First-principles data

compound, case, functional, remark, "Fermi-contact term A_iso for N-14, atom of highest spin density, q = 0 [MHz]"
N on O's site near the interface of amorphous Al2O3 on amorphous InGaZn4O7, "5.2 Å into the amorphous Al2O3 from interface 1, at a site bonded to 3 Al", DFT-HSE06, one site in one model; this method missed its lab check, 24.3